Computed values

## cubic diamond (C), substitutional Pt impurity, net charge -1, spin state S = 3/2, defect symmetry ~Td
HSE06 hybrid DFT results
net spin on all the C atoms: 2.09 electrons
net spin on all the Pt atoms: 0.91 electrons

## 4H-SiC (space group No. 186), complex formed by the Si vacancy and a S substitutional on C, 4H, charge state 0, total spin 1, on the h sites of C and of Si, close to Cs symmetry
DD-PBE0 on HSE06 geometries results
net spin on all the C atoms: 1.88 electrons
net spin on all the S atoms: 0.02 electrons
net spin on all the Si atoms: 0.10 electrons